First-principles data

[r²SCAN] Sc3Pd2 (space group P4/mmm), (110) surface, 6.9 Å film: calculated bandgap energy = 0.00 eV
[vdW-DF3-opt2] BaInRh2(11-20) surface (space group #166), 9.2 Å thick film: WF = 3.62 eV